Computed values

Task: estimate the r2SCAN+rVV10 result for trigonal sulfur [#152].
Answer: distance between nearest sulfur atoms 2.07 Å

Task: estimate the r²SCAN result for orthorhombic Nb₁₂RuAu₃ [#47].
Answer: ⟨q_Bader⟩(Nb) 0.60 e, ⟨q_Bader⟩(Ru) -1.70 e and ⟨q_Bader⟩(Au) -1.82 e

Task: estimate the r²SCAN result for tetragonal LaTiSn [#129].
Answer: volume 27 A^3/atom

Task: estimate the r²SCAN result for hexagonal GdMgAg [#189].
Answer: volume 24 A^3/atom